Calculations on Ag4Cu(001) (space group C2/c) (slab thickness = 6.9 Å) with DFT (LDA) (remark: doubtful: it includes the strain energy of another functional's geometry) yield a surface energy of 1.39 J m-2.